DFT results

formula; symmetry; case; functional; remark; result
Ni₇LaO₁₂; Im3̄; at 3 GPa; BEEF-vdW; -; "DOS within ~0.4 eV of E_F 0.583 states/eV per atom; spin polarization around the Fermi energy -25.49 %; largest local magnetic moment (spin contribution) 0.563 μB"
Sc₂GeSe; Fmmm; -; r2SCAN; -; "DOS within ~0.4 eV of E_F 0.185 states/eV per atom; ΔE vs. Pmmn order -5.411 meV atom⁻¹"
Sn₃YN₄; P6₃/mmc; -; optB88-vdW; -; DOS within ~0.4 eV of E_F 0.119 states/eV per atom
Sn₄V; I4̄2m; -; r2SCAN; doubtful; "DOS within ~0.4 eV of E_F 0.398 states/eV per atom; largest local magnetic moment (spin contribution) 2.055 μB"
LiNbIrAl; P-42m; +1.6% biaxial strain in the (100) plane, other dimensions held; PBEsol; -; "DOS within ~0.4 eV of E_F 0.259 states/eV per atom; strain energy 8.383 meV atom⁻¹; ⟨σ_∥⟩ (tension positive) 5.569 GPa"
Sn3CGe2; P-4m2; +1.5% uniaxial strain along [001], other dimensions held; TASK; -; DOS within ~0.4 eV of E_F 0.094 states/eV per atom
Ba4Cu2Au; P-1; C2/m order; r2SCAN; -; DOS within ~0.4 eV of E_F 0.769 states/eV per atom
CoMoNb; Cm; Cm order; r2SCAN; -; DOS within ~0.4 eV of E_F 0.965 states/eV per atom
Ta7Ni6; R-3m; -; LDA; -; DOS within ~0.4 eV of E_F 0.956 states/eV per atom
Zn₅Au; P2₁/m; -; GAM; -; DOS within ~0.4 eV of E_F 0.257 states/eV per atom
RhNiCu2Al4; Imm2; -; PBEsol; -; DOS within ~0.4 eV of E_F 0.315 states/eV per atom
PtAu; Cmmm; -; HSEsol; -; DOS within ~0.4 eV of E_F 0.409 states/eV per atom
GeIn4STe6; P-3m1; -3% biaxial strain in the (0001) plane, other dimensions held; HSE06; -; DOS within ~0.4 eV of E_F 0.195 states/eV per atom
CuCo₃Nb₈; C222; -; r2SCAN; -; DOS within ~0.4 eV of E_F 0.985 states/eV per atom
BiCuTe; C2/c; on the lattice of AuBiTe; r2SCAN+SOC; -; DOS within ~0.4 eV of E_F 0.181 states/eV per atom
Sc4SbTe3; Fmmm; -; PBEsol; -; DOS within ~0.4 eV of E_F 0.656 states/eV per atom